DFT results

OsSbTe (P2₁/c); HSE06 with spin-orbit coupling where it matters, averaged at 300 K, over all directions; mean hole mass in HSE06 1.14 mₑ
In₃AlN₄ (Cm); HSE06 with spin-orbit coupling where it matters, averaged at 300 K, over all directions; mean hole mass in HSE06 0.97 mₑ